clean β-Si3N4(10-10) slab, Br atom (bonded to H, and to Si of the surface) of intact adsorbed HBr, coverage 0.76 per nm² / r²SCAN+rVV10 (remark: at best metastable, as a reacted form is lower) / d(Br–H): 1.44 Å / bond length between adsorbate Br and surface Si: 2.63 Å / height h above the top non-H atom of the adsorbate-free slab: 2.7 Å
4H-SiC (P63mc), Mg on Si's site next to interstitial C, 4H polytype, charge +1, Cs symmetry, local vibrational mode: the 2nd highest of 8 / r2SCAN (remark: may lie within the host's longitudinal optical band) / kinetic energy fraction of the mode localized on a C neighbor at 1.89 Å from the defect Mg: 0.54 / fractional contribution to the mode kinetic energy from one C neighbor 1.52 Å from the defect's C: 0.09 / KE(defect C)/KE(mode): 0.08 / KE(defect Mg)/KE(mode): 0.08 / kinetic energy fraction of the mode localized on a Si neighbor at 2.32 Å from the defect Mg: 0.02
clean Cu(111) surface after addition of 4.6 Br/nm², recoil ejection of CuBr from the surface, kick along the outward normal to the group CuBr as a whole with ligands that it shared with its neighbours, which has 9 Cu-Cu and 2 Br-Cu bonds to the surface and whose Cu lies 2.02 Å below the highest atom, 0.66 nm² cell at 0 K / r²SCAN+rVV10 on r²SCAN geometries (remark: the same calculation in r2SCAN missed its lab check on differences between elements' cohesive energies) / single-point removal energy of neutral CuBr with no geometry optimization: 5.31 eV
t-phase ZrO2 (space group P42/nmc) with 6.25 cation% Sr and 6.25 cation% W, stress-free, one quasi-random Zr28Sr2W2O64 cell / r2SCAN (remark: the same calculation in r2SCAN+rVV10 missed its lab check) / E − E_Pca2_1: -21.1 meV per formula unit